* RuC (F-43m), (110) surface: r²SCAN workfunction 4.71 eV
* Mg₅Y (P2₁/m), (101̄) surface plane: r²SCAN workfunction 3.55 eV
* Ni₃MgN (Pm3̄m), (111) surface plane, NM calculation: r²SCAN workfunction 4.54 eV
* Mn₂Ce₂C₃ (C2/m), (001) surface plane, NM calculation: GGA-PBEsol workfunction 1.93 eV
* Zn₃CuMg₂ (R3̄m), (011̄5) surface plane: r²SCAN workfunction 4.10 eV
* Bi₂Rh₂Ba (P2₁/m), (010) surface plane: r²SCAN+rVV10 workfunction 3.69 eV
* IrOs₃ (Pmmn), (201) surface plane: r²SCAN workfunction 5.21 eV
* PbZr₂N (P6₃/mmc), (101̄0) surface plane: r²SCAN workfunction 3.27 eV
* Sc₂Y (P6/mmm), (112̄0) surface plane: r²SCAN workfunction 3.62 eV
* PdBaSi (P2₁3), (201) surface plane: GGA-PBEsol workfunction 3.25 eV
* Be₂Ni₄Ta₃Si₂ (Immm), (015) surface plane, NM calculation: r²SCAN workfunction 4.48 eV
* Bi₃Pd₂ (P6₃/mmc), (0001) surface plane: r²SCAN workfunction 4.13 eV
* FeNiGa6 (Pmn21), (110) surface: r²SCAN+rVV10 workfunction 4.34 eV
* YLa₄ON₄ (C2/m), (001) surface plane: r²SCAN+rVV10 workfunction 2.63 eV
* ZnMnRbAs₂ (Pnma), (001) surface plane: r²SCAN workfunction 3.54 eV
* Ga₂IrNi (Fm3̄m), (110) surface plane, NM calculation: r²SCAN+rVV10 workfunction 4.93 eV